gaseous tantalum pentafluoride (TaF5), F atom (bonded to Ta; F-Ta 1.84 Å; one of 3 alike), free molecule
functional: RPBE ΔSCF on r2SCAN+rVV10 geometries
remark: its lab check passed, but lacked some of these elements
core-level F 1s binding energy (from the vacuum level, calibrated to one measured line): 693.23 eV
core-level F 1s binding-energy shift (relative to F bonded to H in gaseous HF): -1.08 eV

a shorted capacitor of wurtzite Al0.67Sc0.33N (0001) between N-ended HfN(111) electrodes, 8 cation planes thick, ordered alloy with zigzag chains of the rarer cation, rock-salt HfN strained to fit the film, abrupt single-domain model, at the interface that the polarization points toward
functional: r2SCAN+rVV10
remark: not checked against measurements; an electrode reconstructed
distance from the film's outermost cations to the electrode's first plane: 1.99 Å
buckling of the electrode's first plane: 0.03 Å
Bader charge of the nearer half of the electrode: -4.84 e/nm²
mean Bader charge of the film's outermost N: -2.22 e
greatest height of the film's N beyond its outermost cations: -0.45 Å